DFT results

* LaRhP₂ [R3̄m, no. 166]: r²SCAN volume 18.7 Å³/atom
* YPdIn [P6̄2m, no. 189]: r²SCAN volume 21.8 Å³/atom
* YbFe(OH)₂Cl₂ [Cm, no. 8]: r2SCAN+U+rVV10 volume 14.3 Å³/atom
* Rh₃In₂Sn [P3̄m1, no. 164]: r²SCAN volume 16.6 Å³/atom